Computed values

HSE06 run on baddeleyite-type hafnia, F interstitial defect (remark: a lower state may be missing; the guest may have taken a host atom's site; the host's gap may be too narrow; this method missed its lab check) finished: transition level above valence band (+1/-1) = 1.80 eV, transition level below conduction band (+1/-1) = 3.88 eV
r2SCAN with HSE06 band edges run on 4H-silicon carbide, Fe replacing C, substitutional site 2a, coordination number 4 with Si ligands, mean bond length at the site 1.89 Å (remark: less sure for a partly filled d or f shell; an unsure finite-size correction; the host's gap may be too narrow; this method missed its lab check) finished: transition level above valence band (+3/+2) = 0.30 eV, transition level below conduction band (+3/+2) = 2.84 eV